According to HSE06-D3(BJ)//r2SCAN+rVV10, the reaction Ti(OCH3)3* + CH3OH(g) → Ti(OCH3)4* + H* (on O) at a top Ti atom (originally bonded to 5 O) on bare anatase TiO2(101) (1.55 nm² cell) (remark: not checked against measurements; a state may be metastable) has a reaction energy of the ligand's uptake of -0.53 eV. At the r2SCAN+rVV10 level, 1-hexyne adsorbed on amorphous SiO2 with 4.1 OH per nm² (1.45 nm² cell) (remark: one patch of a glass that a learned potential made; the slab has a lower form) shows a shortest distance from the molecule's C to the surface's H of 2.22 Å and a net Bader charge of the adsorbed molecule of 0.07 e. At the HSE level, a-In-Ga-Zn-O (In:Ga:Zn = 4:1:1) containing an O_i defect (at a site where it rests at charge 0 as a peroxide ion, with O bonded to In at 2.12 Å, In at 2.29 Å, and O bonded to Ga at 2.07 Å, In at 2.17 Å, In at 2.49 Å) (remark: a learned potential made the glass; not checked against measurements, and a related check on crystals missed; one site in one model; includes a lasting rearrangement of the glass) shows a transition level above valence band (0/-2) of 1.41 eV. At the r2SCAN with semicore states level, an O atom (bonded to 1 Ga and 3 Zn at 1.84 to 2.07 Å) in amorphous InGaZnO4 of low density (4.75 g/cm³) (defect-free, quenched sample 3) (remark: such values missed their lab check; a learned potential made the glass) shows a quadrupole coupling C_Q of ¹⁷O of 2.95 MHz. At the r2SCAN+rVV10 level, a polar orthorhombic ZrO₂(001) thin film (space group Pca2_1) with silicon-terminated NiSi₂(001) top and bottom electrodes shorted together (8 cation planes thick, fluorite-type NiSi2 strained to fit the film, abrupt single-domain model, polarization counted from cubic fluorite, at the interface that the polarization points away from) (remark: not checked against measurements; the electrode is strained by up to 5.8%; an electrode reconstructed) shows an areal density of contacts from the film's O to the electrode's Si of 7.5 per nm², a shortest length of contacts from the film's O to the electrode's Si of 1.67 Å, a mean length of contacts from the film's O to the electrode's Si of 1.67 Å, an areal density of contacts from the film's Zr to the electrode's Si of 15.0 per nm², a shortest length of contacts from the film's Zr to the electrode's Si of 3.03 Å and a mean length of contacts from the film's Zr to the electrode's Si of 3.15 Å. According to HSE06 on r2SCAN+rVV10 geometries, AlN (wurtzite), Zn content 8.33% and Si content 8.33% of cation sites ((0001) film at +3% biaxial strain, one quasi-random Al40Zn4Si4N48 cell, lowest unconstrained path found for polarization reversal in 48 formula units) has a calculated band gap (at the transition state) of 4.08 eV. According to r2SCAN + transition-state theory, V_O defect in amorphous In-Ga-Zn oxide, In/Ga/Zn = 1/1/2 (162-atom sample no. 7) (remark: a learned potential made the glass; not checked against measurements; corrected for the glass's own relaxation) has an activation energy of the defect's diffusivity (charge +2, 100 to 400 °C) of 1.33 eV and a log10 of the diffusivity's Arrhenius prefactor in cm²/s (charge +2, 100 to 400 °C) of -2.4. According to DD-r2SCAN, the Oᵢ-Cl_O associate in monoclinic ZrO₂ [P2₁/c] (in its lowest form at each charge) (remark: the supercell may bias an open shell's anisotropy; not checked against measurements) has a slope of the formation energy with tensile biaxial strain in the (001) plane (charge -2, Fermi level at the valence band top) of -151 meV/% and a slope of the formation energy with tensile strain under uniaxial stress along [100] (charge -2, Fermi level at the valence band top) of -82 meV/%. At the r2SCAN + Landauer transport level, hcp Ti (10-14)[1-210] symmetric tilt boundary (remark: this method missed its lab check) shows a specific resistance of one spin channel alone (spin up) of 4.82 fΩ m² and a specific resistance of one spin channel alone (spin down) of 4.51 fΩ m². According to ωB97X-D3(BJ), gaseous AlCl2⁻ (singlet, anion of: aluminium dichloride) has a Hirshfeld charge on the Al atom of -0.14 e and a Hirshfeld charge on each Cl atom of -0.43 e. According to LAK on r2SCAN geometries, an O atom (bonded to 3 In and 1 Zn; 3.27 Å from the defect) at an O vacancy holding one H (charge +1; as H on metal; the missing O was bonded to 2 In and 1 Ga; nearest metals In at 2.1 Å, In at 2.1 Å, Ga at 2.8 Å, Zn at 3.7 Å and Ga at 3.9 Å) in amorphous multicomponent oxide with In, Ga and Zn cations in a mole ratio of 2:1:1 (remark: such values missed their lab check; a learned potential made the glass; includes a lasting rearrangement of the glass) has a quadrupole coupling C_Q of ¹⁷O of 2.57 MHz. At the B2GP-PLYP-D3(BJ)//ωB97X-D3(BJ) level, the gas-phase ion-pair formation e⁻ + AlH(OEt) → Al(OEt)⁺ + H⁻ + e⁻ (remark: not checked against measurements) shows a thermochemical threshold energy at 0 K of 9.44 eV. At the ωB97M-V//ωB97X-D3(BJ) level, gaseous POF3 (name: phosphoryl fluoride) shows a change in the cation's energy on relaxing from the neutral's geometry of -0.90 eV. At the RPBE level, the Al surface vacancy on CsCl-structured NiAl(211) with mixed Al–Ni termination (ideal cut) (remark: the same calculation in r2SCAN missed its lab check on pure metals' adatoms; a lower path may exist) shows a migration barrier (across [01-1]) of 1.72 eV and an activation energy of diffusion, formation plus migration (across [01-1], stoichiometric crystal at 300 °C) of 2.23 eV. According to r2SCAN+rVV10, the band of the bend of SiH bonded to three Si (4 modes per cell) at the reacting site after the step Cl* + H* → HCl(g) (with one atom from each of two neighbouring top atoms that aren't dimerised (SiH-Cl and SiH-H); each site atom also has an outer H) on (001) face of silicon (2×1 structure, rest of the surface covered with H) (2.4 nm² cell) (remark: the product may have lower forms) has a harmonic wavenumber of the band's lowest mode of 599 cm-1 and a harmonic wavenumber of the band's highest mode of 633 cm-1. At the r2SCAN+rVV10 level, the reaction O-H* + HfCp(NMe2)3 → O-Hf(C5H5)(NMe2)2* + HNMe2 (HfCp(NMe2)3 = (cyclopentadienyl)tris(dimethylamido)hafnium) on amorphous MoO3 with 4.1 OH per nm² (a model of molybdenum's native oxide) (1.46 nm² cell) (remark: not checked against measurements; one patch of a glass that a learned potential made) shows a reaction energy (from the separated reactants to the adsorbed products) of -2.49 eV, a reaction energy (from the separated reactants to the separated products) of -1.73 eV and a desorption energy of the gaseous product of 0.77 eV. At the B2GP-PLYP-D3(BJ)//ωB97X-D3(BJ) level, the gas-phase electron-impact dissociative ionization Mo(PF₃) + e⁻ → Mo⁺ + PF₃ + 2e⁻ (remark: not checked against measurements; a ground state's spin is unsure) shows a thermochemical threshold energy at 0 K of 7.24 eV. According to r2SCAN+rVV10, the reaction HF(g) → HF(surface, split or whole) on slab of GaN(0001) passivated with OH on ¾ of its uppermost Ga atoms and H₂O on the remaining ¼, at an added HF coverage of 5.7 per nm² (1.05 nm² cell) (remark: not checked against measurements; a rebuilt layer, which a real surface needn't reach; the polar slab has an unscreened field; the starting surface has a lower form) has a mean reaction energy (from zero up to this coverage) of -1.09 eV and a mean reaction energy (from 3.8 per nm² up to this coverage) of -1.08 eV. According to ωB97M-V/SMD//B3LYP-D4 with no outer waters, the aqueous conversion of [Cu(NCS)(H2O)5]⁺ (octahedral, doublet, ligand bound by 1 N) to [Cu(NCS)(H2O)4]⁺ (square pyramidal, doublet, ligand bound by 1 N) (balanced by liquid water; ligand, in any protonation state: thiocyanate) (remark: not checked against measurements) has a standard Gibbs energy change at 25 °C of 4.3 kJ/mol. According to HSE06-D3(BJ)//r2SCAN+rVV10, the reaction O-H* + MoCl5 → O-MoCl4* + HCl at a full inhibitor layer of butylphosphonic acid (bound by BuPO3H2 + OH* → PC4H10O3* + H2O; 3.3 per nm²) on a-HfO₂ with a surface OH coverage of 6.7 per nm² (1.19 nm² cell) (remark: not checked against measurements; a higher saddle may lie on the way; an unconfirmed saddle; one patch of a glass that a learned potential made) has a transition-state energy (relative to the separated reactants) of -0.03 eV, an activation barrier (from the adsorbed state) of 0.68 eV and a shift of the transition-state energy by the inhibitor (inhibited less uninhibited surface, each at its best site) of 2.33 eV. At the r2SCAN+rVV10 with its own Born charges and ε∞ level, Zn-substituted perovskite SrTiO₃ (1 Zn on Sr sites per 4 formula units) (stress-free, space group Pm, pseudocubic axes a ≤ b ≤ c, single domain at 0 K and fixed strain) (remark: this method missed its lab check; the cell is polar, so this may be a frozen ferroelectric's response; omits the quantum motion that keeps real SrTiO3 non-polar) shows a static permittivity along a of 59.1, a static permittivity along b of 92.3 and a static permittivity along c of 22.3. At the r2SCAN+rVV10 level, Ba-substituted polar orthorhombic Hf₀.₅Zr₀.₅O₂ with Ba on 3.12% of cation sites and 1.56% of the O sites vacant to compensate it ((111) film at 0% biaxial strain, one quasi-random Zr16Hf15BaO63 cell, single domain, axis 1 the long one and 3 along the polarization as counted from fluorite) (remark: not checked against measurements) shows an elastic constant C44 of 90 GPa, an elastic constant C55 of 87 GPa and an elastic constant C66 of 120 GPa. At the RPBE//rev-vdW-DF2 level, cyclo[C(CH)CHCHCHCH]* + O* → cyclo[C(C)CHCHCHCH]* + OH* on Ir(211) (remark: not checked against measurements) shows a reaction energy (each species adsorbed separately) of -0.20 eV. At the r2SCAN+rVV10 level, (diisopropylamino)silane adsorbed on a full inhibitor layer of butanethiol (bound by BuSH → C4H9S* + ½ H2; 6.1 per nm²) on bare Cu(111) (1.48 nm² cell) (remark: not checked against measurements) shows a molecular adsorption energy (negative if bound) of -0.36 eV. According to r²SCAN, an In atom (bonded to 5 O at 2.08 to 2.21 Å) (the 3rd highest in coupling of 3 such) in amorphous In2O3 (defect-free, quenched sample 1) (remark: such values missed their lab check, which had only other elements; a learned potential made the glass) has a quadrupole coupling C_Q of ¹¹⁵In of -189 MHz and a field-gradient asymmetry η of 0.62. At the r²SCAN level, polar orthorhombic (Pca21) HfO2 with Lu on 3.12% of the cation sites and Ta on 3.12% of the cation sites (stress-free, one quasi-random Hf30LuTaO64 cell, uniform polarization reversal through the tetragonal structure) (remark: not checked against measurements) shows a switching barrier of 86.0 meV per formula unit, an energy of the reversed state relative to the start, with the dopants left in place of -1.1 meV per formula unit and a spontaneous polarization (half the charge switched along c) of 51.9 μC/cm². At the HISS level, interstitial hydrogen near the 4H-SiC(0001)/Al₂O₃ interface (4.8 Å into the 4H-SiC from interface 2, the C face, (000-1), of 4H-SiC against Al2O3, bonded to 1 C + 1 Si at charge +1, bonded to 3 Si at charge -1) (remark: one site in one model; a metastable level in HSE06; the same calculation in HSE06 missed its lab check) shows a transition level above valence band of 4H-SiC (+1/0) of 2.77 eV and a transition level above valence band of 4H-SiC (0/-1) of 1.48 eV. At the r2SCAN+rVV10 level, a freestanding (10-10)-oriented film of wurtzite ZnO (P63mc, 6 cation layers thick) (2×1 cell, with 1 H2O taken up on each face per 34 Å² cell) (remark: not checked against measurements) shows a polar displacement in the film's middle as a share of the bulk's (along the bulk's direction) of 100 %, a polar displacement of the cations relative to the anions in the film's middle (in-plane magnitude) of 0.626 Å and a polar displacement of the cations relative to the anions in the film's middle (out-of-plane magnitude) of 0.001 Å. According to HSE06 on r2SCAN geometries, an H atom (neighbours In at 1.77 Å (which has 4 O), Zn at 1.99 Å (4 O); nearest O at 2.53 and 2.76 Å) at an O vacancy holding one H (charge -1; as H on metal; the missing O was bonded to 2 In and 1 Zn; nearest metals In at 2.0 Å, Zn at 2.3 Å, In at 2.5 Å, Ga at 2.8 Å and Ga at 3.4 Å) in amorphous In-Ga-Zn oxide (In:Ga:Zn = 3:2:1) (remark: such values missed their lab check, which had only other elements; a learned potential made the glass; it may ionize in a larger cell; metals trap two of the electrons, and in HSE06 such forms are almost never as stable as charge +1) has a quadrupole coupling C_Q of ²H of 0.067 MHz and a field-gradient asymmetry η of 0.09. According to r2SCAN+rVV10, zincblende ZnO with 33.3% Be cation substitution (stress-free, one quasi-random Zn32Be16O48 cell) (remark: not checked against measurements) has a lattice constant a of 4.282 Å. According to ωB97M-V//ωB97X-D3(BJ), the gas-phase dissociative ionization e⁻ + TiI2 → TiI⁺ + I + 2 e⁻ (remark: not checked against measurements; includes a large, rough spin-orbit shift) has a thermochemical threshold energy at 0 K of 10.34 eV. According to RPBE, GaAs [F-43m] (in shear on (111) along [11-2], other stresses relaxed) (remark: not checked against measurements) has an engineering shear strain at the peak stress of 31.5 %.